- amorphous indium gallium zinc oxide (In:Ga:Zn = 1:1:4 in atomic ratio) with interstitial hydrogen: DD-PBE0 + transition-state theory with r2SCAN prefactors (remark: a learned potential made the glass; the activation energy is too high, to judge by measurements) std. dev. over samples of the defect's diffusion activation energy, q = +1, 100–400 °C 0.13 eV
- (2×2) phase of fcc-site O on Ir(111) at 1/4 ML coverage, Al atom (bonded to 3 C, and to O of the surface) of intact adsorbed AlEt3, adsorption density 0.98 nm⁻²: r2SCAN ΔSCF on r2SCAN+rVV10 geometries (remark: not checked against measurements; at best metastable, as a reacted form is lower) core-level Al 2p3/2 binding-energy shift (relative to Al bonded to 3 C in gaseous AlEt3, after adding the adsorbate-free surface's work function) -1.67 eV, initial-state part of the Al 2p3/2 shift (relative to Al bonded to 3 C in gaseous AlEt3, after adding the adsorbate-free surface's work function) 0.52 eV, final-state (screening) part of the Al 2p3/2 shift (relative to Al bonded to 3 C in gaseous AlEt3, after adding the adsorbate-free surface's work function) -2.19 eV
- amorphous ternary oxide containing indium and zinc in a mole ratio of 5 to 1, O atom (bonded to 4 In at 2.04 to 2.43 Å), quenched sample no. 1, free of defects: HSE06 on r2SCAN geometries (remark: such values missed their lab check; a learned potential made the glass) ¹⁷O quadrupolar coupling constant C_Q 3.33 MHz
- wurtzite ZnO, Co substitutional on Zn, q = 0, S = 3/2, approximately C_3v symmetry: r2SCAN on HSE06 geometries sum of Co atomic spin populations 2.65 electrons, sum of O atomic spin populations 0.32 electrons, sum of Zn atomic spin populations 0.03 electrons
- amorphous phase of In-Ga-Zn-O with 2:1:3 cation stoichiometry, In atom (bonded to 5 O; 3.90 Å from the defect) at an O vacancy holding one H (charge +1; as H on metal; the missing O was bonded to 1 In, 2 Ga and 1 Zn; nearest metals Ga at 1.8 Å, Zn at 2.0 Å, Ga at 2.3 Å, In at 2.6 Å and In at 3.3 Å): HSE06 on r2SCAN geometries (remark: such values missed their lab check, which had only other elements; a learned potential made the glass) ¹¹⁵In NMR quadrupolar coupling parameter C_Q 297 MHz
- ZrCuGe in Pnma, r2SCAN-relaxed structure, b < a < c: HSE06 + Boltzmann transport with a constant mean free path (remark: the same calculation in r2SCAN missed its lab check) apparent carrier conc. n_Hall at 295 K (from magnitude of avg. R_H) 2.27 ×10²² cm⁻³, ratio of Hall mobility to mean free path (in nm) at 295 K 1.35 cm2/V·s
- unsupported (110) nanosheet comprising 8 cationic layers of m-Hf₀.₅Zr₀.₅O₂ (P21/c), Hf planes alternating with Zr planes, H₂O coverage: 1 per 38 Å² cell on each face: r2SCAN+rVV10 (remark: not checked against measurements; sensitive to the arrangement of H) distance between cation planes 1 and 2, counting from the side with the higher vacuum potential 1.341 Å, distance between cation planes 2 and 3, counting from the side with the higher vacuum potential 2.212 Å, distance between cation planes 3 and 4, counting from the side with the higher vacuum potential 1.462 Å, distance between cation planes 4 and 5, counting from the side with the higher vacuum potential 2.154 Å, distance between cation planes 5 and 6, counting from the side with the higher vacuum potential 1.463 Å, distance between cation planes 6 and 7, counting from the side with the higher vacuum potential 2.209 Å
- InGaZnO₄ in P2/m, Si–F complex (Si_Ga–Fᵢ), Ga and Zn ordered in rows, charge +1, spin 1/2, about C1 symmetry, nucleus: In with 6 O at 2.15 to 2.25 Å, 4.93 Å from the atom with the most spin: PBEsol on HSE06 geometries (remark: a lower, rearranged state exists) C_Q(¹¹⁵In) 189 MHz, Voronoi atomic spin population ρ -0.001 electrons
- the gas-phase ion-pair formation e⁻ + AlCl2(NC4H8) → AlCl2⁻ + NC4H8⁺ (rearranged) + e⁻, ligand: pyrrolidino: PBE0-D3(BJ)//ωB97X-D3(BJ) (remark: not checked against measurements) E_th (thermochemical, 0 K) 6.80 eV
- polar orthorhombic (Pca21) Hf0.5Zr0.5O2, (101) film at 0% biaxial strain, one quasi-random Hf16Zr16O64 cell, single domain, axis 1 the long one and 3 along the polarization as counted from fluorite: r2SCAN+rVV10 (remark: not checked against measurements) effective thin-film piezoelectric coefficient d33,f (substrate-clamped, along the surface normal) -3.71 pm/V
- an isolated pair of neutral K and Sn atoms, lowest electronic state found: scalar-relativistic r2SCAN E(HOMO) at a distance of 2 Å -2.79 eV, E(HOMO) at a distance of 2.2 Å -3.08 eV, E(HOMO) at a distance of 2.4 Å -3.23 eV, E(HOMO) at a distance of 2.6 Å -3.39 eV, E(HOMO) at a distance of 2.8 Å -3.46 eV
- wurtzite ZnO with 41.7% Be on the cation sublattice, stress-free, single Zn₂₈Be₂₀O₄₈ special quasirandom structure, collective polarization reversal through the hexagonal-BN-like intermediate: PBEsol (remark: not checked against measurements) ferroelectric switching barrier 221.5 meV per formula unit, total energy change on polarization reversal with the dopant configuration frozen 0.9 meV per formula unit, spontaneous polarisation along c, taken as half the switched charge 99.8 μC/cm2
- Al(CH₃O)I adspecies on the Al termination of Al₃Ta(110): rev-vdW-DF2 Al–I bond distance in the adsorbate 2.54 Å
- Si in Fd3̄m, B substituting for Si at the Lomer dislocation, Burgers vector 1/2⟨110⟩, line along ⟨110⟩, glide plane (001), core structure: 5/7 ring, one defect per 15.4 Å of line: r2SCAN (remark: this method missed its lab check; the crystal between the cell's cores is strongly sheared) dislocation binding energy for a Fermi level 0.21 eV above the valence band maximum, positive if attractive 0.85 eV, dislocation binding energy for a Fermi level 0.54 eV above the valence band maximum, positive if attractive 0.85 eV
- wurtzite GaN with 50% Y on the cation sublattice, 0 GPa, Ga₂₄Y₂₄N₄₈ quasirandom supercell, single configuration: r2SCAN (remark: not checked against measurements) a 3.575 Å, c lattice parameter 5.221 Å
- pristine molybdenum (110) substrate, surface Mo atom (bonded to 10 Mo, and to C and Al of the adsorbate; 0.1 Å above the adsorbate-free surface's top heavy atom) beside reacted AlMe2Cl (split into C2H6Al (on Mo) and Cl (on Mo)), adsorption density 0.89 nm⁻²: r2SCAN ΔSCF on r2SCAN+rVV10 geometries (remark: its lab check passed, but had no case like this; other products may be lower) Mo 3d5/2 binding energy (referenced to the Fermi level, calibrated to one measured line) 227.77 eV, binding energy offset of the molybdenum 3d5/2 photoemission peak from the substrate's own peak -0.12 eV, initial-state contribution to the Mo 3d5/2 core-level shift relative to the substrate peak -0.01 eV, screening component of the substrate-referenced molybdenum 3d5/2 binding-energy shift -0.11 eV
- reaction CoCp(CO)2* → Co(cyclo[CCHCHCHCH])(CO)2* + H* on Co/Si-terminated CoSi(100): harmonic transition-state theory on optB88-vdW//rev-vdW-DF2 (remark: the same calculation in rev-vdW-DF2 missed its lab check on barriers) log10 k_f(200 °C) in s⁻¹ 11.4, log10 k_f(300 °C) in s⁻¹ 11.6, log10 k_f(400 °C) in s⁻¹ 11.8, 300 °C reverse rate constant per site at unit coverages, log10(k/s⁻¹) 9.7, log10 of the reactive sticking coefficient at 300 °C 0.0
- monoclinic (P21/c) Hf0.5Zr0.5O2 with Y on 18.8% of the cation sites and compensating vacancies on 4.69% of the O sites, stress-free, one quasi-random Hf13Zr13Y6O61 cell: r2SCAN (remark: not checked against measurements) tr(ε_∞)/3 4.46
- amorphous phase of In-Ga-Zn-O with 1:2:1 cation stoichiometry, O atom (bonded to 1 In, 2 Ga and 1 Zn; 3.92 Å from the defect) at interstitial H (charge +1; as a hydroxyl; nearest metals Zn at 2.5 Å, Zn at 2.5 Å, Zn at 2.5 Å, Ga at 3.2 Å and Ga at 3.2 Å): HSE06 on r2SCAN geometries (remark: such values missed their lab check; a learned potential made the glass) ¹⁷O quadrupolar coupling constant C_Q 2.72 MHz
- isolated neutral O–Au diatomic system, most stable electronic state found, E = 0 for the dissociated atoms: scalar-relativistic LDA (remark: not checked against measurements) pair interaction energy at an interatomic distance of 0.5 Å 957.7 eV, pair interaction energy at an interatomic distance of 0.6 Å 520.8 eV, pair interaction energy at an interatomic distance of 0.7 Å 291.7 eV, pair interaction energy at an interatomic distance of 0.8 Å 168.6 eV, pair interaction energy at an interatomic distance of 0.9 Å 99.08 eV, pair interaction energy at an interatomic distance of 1 Å 57.81 eV
- bare Cu(111), RuO4 adsorbed on a full inhibitor layer of 1-hexyne (bound by BuCCH → C6H9* + ½ H2; 6.1 per nm²), less one molecule per cell,, 1.48 nm² cell: transition-state theory on optB88-vdW//r2SCAN+rVV10 (remark: not checked against measurements; the inhibitors move aside, over an unknown barrier; with estimated vibrations) activation energy of non-dissociative desorption at 250 °C (Arrhenius) 2.86 eV, log10(k_des/s⁻¹) for molecular desorption at 150 °C -17.1, log10(k_des/s⁻¹) for molecular desorption at 250 °C -10.6, log10(k_des/s⁻¹) for molecular desorption at 350 °C -6.2
- Cu₂O(100) with a bridging OH density of 5.6 nm⁻², as a model of the native oxide on Cu, inhibitor layer of butylphosphonic acid (bound by BuPO3H2 + OH* → PC4H10O3* + H2O), surface cell area 1.43 nm²: r2SCAN+rVV10 (remark: this method missed its lab check on layers' densities and losses) saturation coverage, until sites run out or further molecules gain over 1.0 eV less than the first 5.6 molecules per nm²
- O vacancy near the interface of Hf₀.₅Zr₀.₅O₂/SiO₂ on the (001) surface of Si, 0.9 Å into the amorphous Hf0.5Zr0.5O2 from interface 3, the second interface of SiO2 with Hf0.5Zr0.5O2, at a site bonded to 1 Si + 2 Zr: TASK (remark: one site in one model; the glass itself may hold the carrier; includes a wider rearrangement of the stack; not converged with the cell's size; a lower structure may be missing; the same calculation in HSE06 missed its lab check) ε(+2/0) − E_VBM, Si 0.46 eV
- SiO₂/Si(001) interface with a nearby oxygen vacancy, 0.0 Å into the Si from interface 1, total charge 0, reaction: Si-Si + HF → Si-F + H-Si: HISS + transition-state theory with a kT/h prefactor (remark: one path at one site in one model; an end point may not be fully relaxed; more than one step, with one saddle converged; the reactants have a lower arrangement; not checked against measurements) log10 k_f (k_f in s⁻¹, ZPE-corrected) at 125 °C -5.7, log10 k_f (k_f in s⁻¹, ZPE-corrected) at 400 °C 2.1